Within PBE, Mn3ZnMgLiO8 [R3m] (remark: doubtful: it includes the strain energy of another functional's geometry) is found to have a mixing energy relative to LiMg2Mn3O8 and LiZn2Mn3O8 in the R3m structure of -17.39 meV/atom.